Computed values

Substitutional Cd on the In site in Al3InN4 (space group Cmmm, #65) (1 in 4) was studied in r2SCAN-L (remark: doubtful: it includes the strain energy of another functional's geometry), where its ΔE_sub equals 1.86 eV.